Calculated properties

Compound, Space group, Method, "Complexity factor (p-type, 10²⁰ carriers/cm³, 600 K)"
α-molybdenum disilicide, I4/mmm, "Boltzmann transport at a constant relaxation time (r²SCAN's bands fitted to HSE06's, with spin-orbit coupling)", 1.7
hexagonal WSi2 (tungsten disilicide), P6222, "Boltzmann transport at a constant relaxation time (r²SCAN's bands fitted to HSE06's, with spin-orbit coupling)", 2.9